First-principles data

LaAg3Al (I4mm), (100) surface, 6.4 Å film / hybrid DFT (HSE06) (remark: doubtful: it includes the strain energy of another functional's geometry) / surface energy 0.95 J/m²